Computed values

KRbLaYTe4 (P2/m), ε_biax = +1.6% in the (001) plane, all other strains zero by HSE06 → mean nearest-neighbour (NN) spacing 3.291 Å, shortest La–neighbor distance in the first coordination shell 3.238 Å, longest La–neighbour distance in the first coordination sphere 3.253 Å
Na2ZnSiS4 (I-4), at the lattice parameters of Na2ZnSiSe4 by r2SCAN → mean nearest-neighbour (NN) spacing 2.414 Å, mean distance d_avg of the 2 nearest atoms from the S site 2.292 Å
AcHgO6I (P312), ε_biax = +3% in the (10-10) plane, all other strains zero by r2SCAN → mean nearest-neighbour (NN) spacing 2.029 Å, shortest Ac–neighbor distance in the first coordination shell 2.567 Å, longest Ac–neighbour distance in the first coordination sphere 2.630 Å
CdSiP2 (I-42d), -1.5% biaxial strain in the (001) plane, other dimensions held by r2SCAN → mean nearest-neighbour (NN) spacing 2.309 Å, shortest Cd–neighbor distance in the first coordination shell 2.536 Å, longest Cd–neighbour distance in the first coordination sphere 2.536 Å
K2GaYO4 (P2/m), at the lattice parameters of K2GaInO4 by HSE06 → mean nearest-neighbour (NN) spacing 2.229 Å, mean distance d_avg of the 6 nearest atoms from the Y site 2.223 Å
WRu (R3), at the lattice parameters of WMo by r2SCAN → mean nearest-neighbour (NN) spacing 2.558 Å, mean first-shell distance at the Ru site 2.901 Å
Ru2PtNi (Cmmm), ε_biax = +2.4% in the (100) plane, all other strains zero by r2SCAN → mean nearest-neighbour (NN) spacing 2.627 Å, shortest Pt–neighbor distance in the first coordination shell 2.627 Å, longest Pt–neighbour distance in the first coordination sphere 2.722 Å
Sn2Pb3Se2Te3 (R3m), -2.4% [1-100] uniaxial strain, lateral dimensions fixed by r2SCAN → mean nearest-neighbour (NN) spacing 3.076 Å, shortest Se–neighbor distance in the first coordination shell 2.967 Å, longest Se–neighbour distance in the first coordination sphere 3.118 Å